First-principles data

When TiAg2 (P4/nmm) is calculated with optB88-vdW, the calculated band-gap energy is 0.00 eV.
When wurtzite InBi is calculated with DFT-HSE06, the calculated band-gap energy is 0.00 eV.
When ScAuS2 (R-3m) is calculated with rSCAN, the calculated band-gap energy is 1.48 eV.
Measurements on ZnO (phase not stated) find a band gap of 3.2 eV (probably optical gap). When ZnO (P4_2/mnm) is calculated with DFT-HSE06, the calculated band-gap energy is 2.50 eV.
We ran DFT-PBEsol on Ag6Au2TeSe3 (R3) and found that its calculated band-gap energy is 0.00 eV.
We ran PBEsol+D3(BJ) on F (Cmce) (under 3 GPa) and found that its calculated band-gap energy is 2.25 eV.
When ZrSc2Al9 (P-3m1) is calculated with DFT-HSE06, the calculated band-gap energy is 0.00 eV.
We ran DFT-r2SCAN on WPd2 (Immm) and found that its calculated band-gap energy is 0.00 eV.
When Be2CdZn2Te5 (I-4m2) is calculated with DFT-PBEsol, the calculated band-gap energy is 1.45 eV.
We ran ωB97X on Mg2Al2Te4Se (P-3m1) (+0.5% uniaxial strain along [1-100]) and found that its calculated band-gap energy is 5.75 eV.
When Ta2TiFe3Co3Si3 (Imm2) is calculated with DFT-PBEsol, the calculated band-gap energy is 0.00 eV.
We ran DFT-HSE06 on Zr2Ni2Ga (Cmmm) and found that its calculated band-gap energy is 0.00 eV.
We ran DFT-r2SCAN on Ga4PAs2N (Amm2) and found that its calculated band-gap energy is 0.00 eV.
We ran DFT-HSE06 on HfZrTa2N2 (Imma) and found that its calculated band-gap energy is 0.00 eV.
When CsAuMgTe2 (Cmme) ((010) plane strained biaxially by -1.5%) is calculated with RS-DDH, the calculated band-gap energy is 3.31 eV.
We ran DFT-HSE06 on La6InAgZn4 (I4/mmm) (uniaxial strain ∥ [001]: +1.2%) and found that its calculated band-gap energy is 0.00 eV.
We ran DFT-HSE06 on RbCrS2 (R3m) ((10-10) plane strained biaxially by +1%) and found that its calculated band-gap energy is 2.39 eV.
We ran LAK on Pb3Sn2Se4Te (R3m) (remark: doubtful: the cell's symmetry or starting geometry may have kept it from a lower structure) and found that its calculated band-gap energy is 0.62 eV.
When Sc2OSeF2 (R-3m) is calculated with DFT-HSE06, the calculated band-gap energy is 2.60 eV.
When CuAgIn2Se2Te2 (P1) is calculated with DFT-HSE06, the calculated band-gap energy is 0.89 eV.
When Zr3Se4Te2 (P-3m1) (with the lattice vectors of Sn3Se4Te2) is calculated with DFT-HSE06, the calculated band-gap energy is 0.28 eV.
We ran HISS on Zr2Ta2SiGe (Imma) and found that its calculated band-gap energy is 0.00 eV.
We ran vdW-DF2 on Co2AlGe2 (P-3m1) (-2% biaxial strain in the (0001) plane) and found that its calculated band-gap energy is 0.00 eV.
When KLi2As (Pmmn) is calculated with PBEsol+D3, the calculated band-gap energy is 0.85 eV.
We ran HSE12 on SiSe (Cmc2_1) and found that its calculated band-gap energy is 1.18 eV.
When RbKLi2Se2 (P4mm) is calculated with DFT-PBEsol, the calculated band-gap energy is 2.43 eV.
We ran rev-vdW-DF2 on LiTa3O8 (C2/c) and found that its calculated band-gap energy is 3.45 eV.
We ran DFT (LDA) on RbNaNb2O6 (Pm) (remark: doubtful: the cell's symmetry or starting geometry may have kept it from a lower structure) and found that its calculated band-gap energy is 1.47 eV.
We ran DFT-HSE06 on VTa2Mo (P4/mmm) and found that its calculated band-gap energy is 0.00 eV.
When Ca2Zn3S5 (R3m) is calculated with DFT-r2SCAN, the calculated band-gap energy is 2.49 eV.
Measurements on Ti2AlN (P63/mmc) find a band gap of 0 eV (MAX phase, a metal, no gap). We ran HSE12s on Ti2AlN (P6_3/mmc) and found that its calculated band-gap energy is 0.00 eV.
When Ba2AuAs (R3m) is calculated with DFT-HSE06, the calculated band-gap energy is 1.11 eV.